* ruthenium monosilicide (Pm-3m), under uniaxial compression along [110], all other stress components relaxed: DFT-r2SCAN (remark: not checked against measurements; run without spin, though a magnetic state lies lower at the highest stress; in r2SCAN an instability sets in before the peak) ideal compressive strength (first peak of the true stress) 42.5 GPa, engineering compressive strain at the peak stress 12.9 %, ratio of the ideal strength to the Young's modulus 0.176